hybrid DFT (HSE06) gives F on O's site next to Si on Hf's site in monoclinic HfO2 (P21/c) (charge 0, spin 1/2, on the O site with 3 Hf at a mean 2.08 Å, about C1 symmetry, nucleus: O with 1 Si at 1.72 Å and 2 Hf at 2.12 to 2.13 Å, 1.72 Å from the atom with the most spin) an isotropic ¹⁷O hyperfine coupling a of -34.5 MHz, an axial ¹⁷O hyperfine coupling b (A∥ = a + 2b) of -8.14 MHz, a net spin on the atom (in its Voronoi cell) of 0.049 electrons, a net s spin on the atom (in its PAW sphere) of 0.004 electrons and a net p spin on the atom (in its PAW sphere) of 0.036 electrons.
PBEsol on HSE06 geometries gives a pair made of a zinc-for-aluminum substitution and a missing aluminum atom in alpha-Al₂O₃ (charge -1, spin 3/2, about C1 symmetry, nucleus: O with 3 Al at 1.87 to 1.94 Å, with the most spin) (remark: the ground state is unsure) an isotropic ¹⁷O hyperfine coupling a of -8.76 MHz, an axial ¹⁷O hyperfine coupling b (A∥ = a + 2b) of -29.4 MHz, a quadrupole coupling eQVzz/h of ¹⁷O of -8.25 MHz and a net spin on the atom (in its Voronoi cell) of 0.574 electrons.